| formula | system | functional | remark | equilibrium charge state with E_F = E_VBM of Al₀.₂₅Ga₀.₇₅N [e] | equilibrium charge state with E_F at the conduction band edge of Al₀.₂₅Ga₀.₇₅N [e] |
|---|---|---|---|---|---|
| interstitial H near the Al₂O₃/Al₀.₂₅Ga₀.₇₅N(0001) interface | 1.2 Å into amorphous Al₂O₃ from interface 1, Ga face (0001) of Al₀.₂₅Ga₀.₇₅N against Al₂O₃, bonded to 1 O at charge +1 and to 1 Al at charge -1 | HSE06 | one site in one model; shallow levels aren't counted; its depth differs with its charge | 1 | -1 |
| N dangling bond (backed by two Si and one Al) near the interface of Si₃N₄ on the polar faces of Al₀.₂₅Ga₀.₇₅N | 1.1 Å into the amorphous Si3N4 from interface 1, the metal face, (0001), of Al0.25Ga0.75N against Si3N4 | r2SCAN | one site in one model; shallow levels aren't counted; the carrier is trapped on other atoms nearby | 0.00 | -1 |